Formula & Space group & System & Functional & E$_{strain}$ [meV per atom] & Uniaxial stress σ (positive in tension) [GPa] \\
\hline
SnSi5 & I-4m2 & +1.2% uniaxial strain along [110] & r2SCAN meta-GGA & 1.127 & 1.366 \\